Computed values

DFT-r2SCAN run on titanium silicocarbide (P63/mmc), interstitial oxygen (O_i) diffusion, at rest O takes a site of C and pushes that atom out, at the highest saddle for diffusion within the (001) plane, O next to 1 Si and 1 Ti, host Si displaced off the lattice sites finished: vibrational quantum of O for the lower of two modes orthogonal to the reaction coordinate (rigid host) = 20 meV, higher vibrational energy ħω of O perpendicular to the migration path (host atoms fixed) = 85 meV